We ran DFT (r2SCAN) on a neutral missing iridium atom (v_Ir) in IrBiO4 (iridium bismuth oxide) (P-1) (periodic cell with 36 atoms) and found that its mean density of states in a window of roughly ±0.4 eV centred on E_F is 0.471 states/eV per atom. We ran DFT (r2SCAN) on silver on the bismuth site (Ag_Bi) in anti-ThCr2Si2-type La2BiO2 (substitution level 1/5) and found that its mean density of states in a window of roughly ±0.4 eV centred on E_F is 0.198 states/eV per atom. We ran DFT (r2SCAN) on tellurium on the polonium site (Te_Po) in Ba2CuPoO6 (Fm-3m) (substitution level 1/4) and found that its mean density of states in a window of roughly ±0.4 eV centred on E_F is 0.270 states/eV per atom. We ran r2SCAN+D3(BJ)-ATM on La6YS8 (lanthanum yttrium sulfide) (I4/mmm) and found that its mean density of states in a window of roughly ±0.4 eV centred on E_F is 0.444 states/eV per atom. When HgFeC4N4S4 (I-4) is calculated with hybrid DFT (HSE06), the mean density of states in a window of roughly ±0.4 eV centred on E_F is 0.000 states/eV per atom and the maximum spin magnetic moment on a single atom is 3.353 μB. When a neutral missing lanthanum atom (v_La) in Sr3LaPd4 intermetallic (P4/mmm) (periodic cell with 32 atoms) is calculated with DFT (r2SCAN), the mean density of states in a window of roughly ±0.4 eV centred on E_F is 0.325 states/eV per atom. When a neutral missing scandium atom (v_Sc) (next to 6 S) in Sc4SbS3 (P63/mmc) (periodic cell with 48 atoms) is calculated with DFT (r2SCAN), the mean density of states in a window of roughly ±0.4 eV centred on E_F is 0.455 states/eV per atom. We ran r2SCAN+rVV10 on neutral iron on the germanium site (Fe_Ge) in Hf6FeGe2 (hafnium iron germanide) (P31m) (periodic cell with 27 atoms) and found that its mean density of states in a window of roughly ±0.4 eV centred on E_F is 0.921 states/eV per atom. When Zr6CoAs2 (zirconium cobalt arsenide) (P31m) is calculated with hybrid DFT (HSE06), the mean density of states in a window of roughly ±0.4 eV centred on E_F is 0.612 states/eV per atom. When Al4Se3S2 (C2/m) is calculated with MS0, the mean density of states in a window of roughly ±0.4 eV centred on E_F is 0.208 states/eV per atom. We ran DFT-PBEsol on SnGe3Si10 (R3m) and found that its mean density of states in a window of roughly ±0.4 eV centred on E_F is 0.106 states/eV per atom. We ran hybrid DFT (HSE06) on Ti4SiC2S (P-6m2) and found that its mean density of states in a window of roughly ±0.4 eV centred on E_F is 0.271 states/eV per atom.